First-principles data

ordered PbS0.75Se0.25 (R-3m), (11-20)-oriented surface, 6.3 Å thin film by GGA-PBEsol → average nearest-neighbor distance 2.783 Å, z_max − z_min of the slab's atomic positions 4.201 Å, minimum interatomic distance 2.714 Å
NbMoN2 (P-6m2), Ti substituting for Mo, 1 in 9 by r²SCAN → substitution energy -4.42 eV
Ge9Si (R3m), neutral H interstitial, 40-atom cell, Si-rich by r²SCAN (remark: doubtful: it includes the strain energy of another functional's geometry) → E_f 1.64 eV
PdAuAg2 (Pmm2), neutral Va_{Ag} (next to 6 Ag, 2 Au and 4 Pd), pure-element reservoirs, 32-atom supercell by MACE-MPA-0 (machine-learned potential) → E_f 0.89 eV
CaGa (Cmcm) by vdW-DF-cx → density of states within about 0.2 eV of the Fermi energy 0.447 states/eV per atom
ZrPtS2Te2 (Pm), sheet, 1 layer by GGA-PBE → density of states within about 0.2 eV of the Fermi energy 0.324 states/eV per atom
MgCd2Te3 (Imm2) by HSE06@PBE → calculated smallest direct gap 2.015 eV
ordered TaMoAs0.5P1.5 (Cm), (010)-oriented surface, 8.3 Å thin film by r²SCAN+SOC → calculated Eg 0.00 eV
InGa2P3 (P63mc) by GGA-PBEsol → calculated smallest direct gap 0.873 eV
HfSnSiGeO8 (I-4m2), neutral H_{i}, pure-element reservoirs, 24-atom supercell by r²SCAN → E_f 1.81 eV
TiPt3, (111) film, thickness of about 9 Å, with substitution of the outermost Pt by Ir by GGA-PBEsol → density of states within about 0.2 eV of the Fermi energy 0.832 states/eV per atom
Co2AgCu (Cm), (010)-oriented surface, 7.7 Å thin film by GGA-PBEsol → density of states within about 0.2 eV of the Fermi energy 1.001 states/eV per atom, electron spin polarization in an energy window around EF -65.90 %, largest single-site spin moment (m_max) 1.802 μB
WP, (100) film, thickness of about 9 Å, with substitution of the outermost P by C by PW91 → workfunction 5.04 eV
TiVCo2Si2 (Pmn21), (100)-oriented surface, 7.2 Å thin film by DFT-LDA → density of states within about 0.2 eV of the Fermi energy 1.183 states/eV per atom
NiSi (Pmmn), (010) surface, 13.1 Å film by DFT-LDA → density of states within about 0.2 eV of the Fermi energy 0.318 states/eV per atom
ordered Mg2Si0.5Ge0.5 (P4/mmm) by r²SCAN → mixing energy relative to Mg2Si and Mg2Ge in the Fm-3m structure -0.005 meV atom⁻¹
FePdSi2 (P21), (001)-oriented surface, 18.7 Å thin film by DFT-LDA (remark: doubtful) → calculated Eg 0.00 eV
FeSi-type RuSi, As_{Si}, 1 in every 16 substituted by GGA-PBEsol → substitution energy 1.40 eV
ordered Zr0.5Ti0.5Si (P21/m), (010)-oriented surface, 5.6 Å thin film by DFT-LDA → E_surf 2.19 J/m2
chalcopyrite AgGaTe2 by GGA-PBE → formation energy -0.29 eV/atom; vs observed: formation enthalpy = -140.2 kJ/mol
ThCd3, (0001) film, thickness of about 10 Å, with substitution of the outermost Cd by Hg by r²SCAN+SOC → density of states within about 0.2 eV of the Fermi energy 0.590 states/eV per atom
W, (111)-oriented surface, 5.5 Å thin film by GGA-PBEsol → average nearest-neighbor distance 2.541 Å, z_max − z_min of the slab's atomic positions 3.893 Å, minimum interatomic distance 2.532 Å
Al4N3P (Pm), Si_{N} (site 1 of 3), at a (001) biaxial strain of +1.5% (ordered structure's axes), site fraction 1/12 by HSEsol → calculated largest eigenvalue gap in the neighborhood of the Fermi level 1.267 eV, calculated E_LUMO − E_HOMO 0.000 eV
ordered Hf0.5Zr0.5O2 (P21), (001)-oriented surface, 10.6 Å thin film by GGA-PBE → E_surf 1.98 J/m2